crystal	system	functional	remark	result
low-cristobalite SiO2 (101) facet terminated by single silanols at 4.9/nm²	N atom (in C6H17N3Zr; bonded to 2 C and Zr; accepting an H bond from O) of the adsorbed product of the step O-Zr(NMe2)3* + O → O-Zr(NMe2)2(NMeCH2)* + OH (earlier: Zr(NMe2)4 binds at O-H and loses NMe2 as HNMe2), surface coverage 0.61 nm⁻²	PBEsol ΔSCF on r2SCAN+rVV10 geometries	its lab check passed, but had no case like this; the product may have lower forms	core-level N 1s binding energy (from the vacuum level of the adsorbate-free surface, calibrated to one measured line) 403.78 eV
hydroxylated monoclinic HfO2(-111), with 2.3 terminal OH, 2.3 bridging OH and 2.3 H2O per nm²	N atom (in C4H13N2Si; bonded to 2 C and Si) of the adsorbed product of the step O-H* + SiH(NMe2)3 → O-SiH(NMe2)2* + HNMe2, coverage 0.76 per nm²	PBEsol ΔSCF on r2SCAN+rVV10 geometries	its lab check passed, but had no case like this; the product may have lower forms	core-level N 1s binding energy (from the vacuum level of the adsorbate-free surface, calibrated to one measured line) 403.63 eV
Ge(100)-(2×1), with one Cl on each dimer atom	N atom (in C8H24HfN4; bonded to 2 C and Hf; one of 3 alike) of reacted Hf(NMe2)4 (turned into C8H24ClHfN4 (with Cl from the slab, on Ge)), coverage 0.78 per nm²	HSE06 ΔSCF on r2SCAN+rVV10 geometries	its lab check passed, but had no case like this; other products may be lower	core-level N 1s binding energy (from the vacuum level of the adsorbate-free surface, calibrated to one measured line) 402.75 eV
bare, unpassivated (100) TiN	N atom (in C6H18N3Zr; bonded to 2 C and Zr) of the adsorbed product of the step Zr(NMe2)4 → Zr(NMe2)3* + NMe2*, surface coverage 0.86 nm⁻²	PBEsol ΔSCF on r2SCAN+rVV10 geometries	its lab check passed, but had no case like this; the program warned about the relaxation's electronic state; the product may have lower forms; the hole is probably overscreened in this small cell	core-level N 1s binding energy (from the Fermi level, calibrated to one measured line) 399.00 eV; core-level N 1s binding-energy shift (relative to the substrate's own line) 1.57 eV
bare (0001)-oriented β-Si3N4 surface	N atom (bonded to C and W, and to Si of the surface) of intact adsorbed W(NtBu)2(NMe2)2, surface coverage 0.67 nm⁻²	HSE06 ΔSCF on r2SCAN+rVV10 geometries	its lab check passed, but had no case like this; the surface is metastable, as it has a lower form; partly dissociated, with a bond stretched by over 18%; less sure, as electrons probably drifted into a level that the hole pulls down	core-level N 1s binding energy (from the vacuum level of the adsorbate-free surface, calibrated to one measured line) 402.85 eV; core-level N 1s binding-energy shift (relative to the substrate's own line) 0.19 eV
hydroxylated (001) face of monoclinic-phase ZrO2 bearing 7.5 bridging OH groups per square nanometer	N atom (in C8H26HfN4; bonded to H, 2 C and Hf; donating an H bond to O) of reacted Hf(NMe2)4 (turned into C8H26HfN4 (with H2 from the slab, on O)), surface coverage 0.93 nm⁻²	HSE06 ΔSCF on r2SCAN+rVV10 geometries	its lab check passed, but had no case like this; other products may be lower	core-level N 1s binding energy (from the vacuum level of the adsorbate-free surface, calibrated to one measured line) 404.64 eV
Al2O3 (amorphous, 7.2 surface OH per nm²)	N atom (bonded to 2 H and C, and to Al of the surface) of intact adsorbed EtNH2, surface coverage 0.90 nm⁻²	HSE06 ΔSCF on r2SCAN+rVV10 geometries	one small patch, and a learned potential made the glass; the surface is metastable, as it has a lower form	core-level N 1s binding energy (from the vacuum level of the adsorbate-free surface, calibrated to one measured line) 406.07 eV